* Ba2NbO6Zn in No. 225: r2SCAN meta-GGA electric field gradient (EFG) Vzz at barium nuclei 0.00 ×10²¹ V/m², electric field gradient (EFG) Vzz at zinc nuclei 0.00 ×10²¹ V/m², electric field gradient (EFG) Vzz at niobium nuclei 0.00 ×10²¹ V/m², electric field gradient (EFG) Vzz at oxygen nuclei 4.40 ×10²¹ V/m², (Vxx − Vyy)/Vzz at the O site 0.00, magnitude of the O quadrupole coupling constant 2.73 MHz
* BaC2N2O2 in No. 167: r2SCAN meta-GGA electric field gradient (EFG) Vzz at carbon nuclei 3.12 ×10²¹ V/m², (Vxx − Vyy)/Vzz at the C site 0.16, electric field gradient (EFG) Vzz at oxygen nuclei 11.9 ×10²¹ V/m², (Vxx − Vyy)/Vzz at the O site 0.98, magnitude of the O quadrupole coupling constant 7.35 MHz, highest O NQR frequency 1.95 MHz